First-principles data

Q: What does r2SCAN on HSE06 geometries give for a platinum substitutional next to an arsenic substitutional (Pt_Si–As_Si) in Si-I (charge -1, spin 1, about C3v symmetry, nucleus: Si with 4 Si at 2.36 Å, 7.69 Å from the atom with the most spin, mean of 6 alike) (remark: the ground state is unsure; sensitive to the k-mesh; rough, as it's sensitive to the k-mesh; the isotropic part lacks core polarization)?
A: The ²⁹Si isotropic hyperfine coupling constant is -4.51 MHz and the axial spin-dipolar term b of the ²⁹Si A-tensor (A∥ = a_iso + 2b) is -0.86 MHz.

Task: estimate the r2SCAN meta-GGA result for the (100) surface of Cu in Fm-3m (16.1 Å slab, relaxed in the 1×1 cell, cut between atomic planes 1.79 Å apart, for the outermost Cu atom).
Answer: outward displacement from the ideal bulk position -0.04 angstrom, lateral atomic relaxation from the bulk-truncated position 0.00 angstrom, Bader effective charge Q -0.02 e and d_min(Cu-Cu) 2.488 angstrom

Q: What does r2SCAN+rVV10 give for one Mg atom on free-standing graphene with a six-atom hole (one ring) whose 6 rim atoms are replaced by N (remark: not checked against measurements; the atom falls into the opening, which then holds it; leaving the opening costs more)?
A: The through-sheet diffusion barrier from where the atom lands is 0.00 eV.

Q: What does ωB97M-V//ωB97X-D3(BJ) give for the gas-phase dissociative ionization e⁻ + AlCl2(dmp) → AlCl(dmp) + Cl⁺ + 2 e⁻ (dmp: 3-dimethylaminopropyl) (remark: not checked against measurements)?
A: The thermodynamic threshold energy at 0 K is 18.54 eV.

Task: estimate the r2SCAN meta-GGA result for an In atom (bonded to 6 O; 3.53 Å from the defect) at interstitial H (charge -1; as a hydroxyl; nearest metals Ga at 2.2 Å, Ga at 2.5 Å, Ga at 2.7 Å, Zn at 2.8 Å and In at 3.0 Å) in amorphous-phase InGaZnO4 (remark: not checked against measurements; a learned potential made the glass; metals trap two of the electrons, and in HSE06 such forms are almost never as stable as charge +1; includes a lasting rearrangement of the glass; without the cell's charged background, about 0.2 eV higher per unit of positive charge; with the core hole its sign may differ).
Answer: In 1s binding energy shift in the initial-state approximation, relative to the In mean in the pristine film -0.28 eV and initial-state ΔBE(In 1s) vs. the same atom without the defect -0.07 eV

Task: estimate the PBE0-D3(BJ)//ωB97X-D3(BJ) result for the gas-phase dissociative electron attachment e⁻ + Ir(allyl)(CO) → Ir(allyl)⁻ + CO (remark: not checked against measurements).
Answer: thermodynamic threshold energy at 0 K 2.02 eV

Task: estimate the r2SCAN+rVV10 result for O_N at the 180° domain wall parallel to (21-30) in hexagonal wurtzite AlN (an IDB* with a kink every 2½ cells, whose step moves those kinks, at +4% biaxial strain across the polar axis, charge +1, one defect per 83 Å² of wall).
Answer: shortest O bond length at the most stable site at the domain wall 1.98 angstrom, Bader charge of O at its most stable site at the domain wall -1.79 e, shortest bond length of O in the energetically favoured domain 1.95 angstrom and O Bader charge in the more stable domain -1.79 e

Task: estimate the r2SCAN+rVV10 result for the band of the bend of OH bonded to Hf and Zr (the 2nd highest in wavenumber of 3 such; one mode per cell) at the reacting site after the step O-H* + HfCl4 → O-HfCl3* + HCl on hydroxylated m-ZrO2(-111) (4.5 μ-OH per nm²) (1.3 nm² cell) (remark: not checked against measurements; the product may have lower forms; less sure, as it couples to atoms that were held).
Answer: IIR per cell (E ⊥ surface) 0.0 km/mol

Task: estimate the PBE0-D3(BJ)//ωB97X-D3(BJ) result for the gas-phase electron-impact dissociative ionization e + GaBr3(CO) → GaBr3⁺ + CO + 2e (remark: not checked against measurements).
Answer: thermodynamic threshold energy at 0 K 10.51 eV

Q: What does rev-vdW-DF2 give for SiClOC(CH3)(CHC(CH3)(O)) surface species on Si-terminated NiSi2(111)?
A: The Bader net charge Q_ads is -1.19 e, the work function change upon adsorption at one adsorbate per 1.15 nm² is -0.13 eV and the highest-frequency harmonic mode of the adsorbate is 3067 cm^-1.

Q: What does r2SCAN meta-GGA give for an ordered alloy formed by replacing 1 out of every 8 Al atoms with Sn in aluminum nitride AlN in P63mc (wurtzite structure, neutral Al7SnN8 cell of symmetry P3m1, in tension along [0001], other stresses relaxed) (remark: run without spin, though a magnetic state lies lower at the highest stress)?
A: The E_strain at tensile strain ε = 1% is 1.0 meV per atom, the E_strain at tensile strain ε = 2.5% is 6.5 meV per atom, the E_strain at tensile strain ε = 5% is 26.1 meV per atom, the E_strain at tensile strain ε = 7.5% is 58.1 meV per atom, the E_strain at tensile strain ε = 10% is 100.5 meV per atom and the E_strain at tensile strain ε = 11.2% is 124.5 meV per atom.

Task: estimate the r2SCAN with semicore states result for an O atom (bonded to 2 In and 1 Ga at 1.82 to 2.15 Å) in amorphous phase of In-Ga-Zn-O with 3:1:1 cation stoichiometry (defect-free, quenched sample 3) (remark: such values missed their lab check; a learned potential made the glass).
Answer: NQCC C_Q for ¹⁷O 5.94 MHz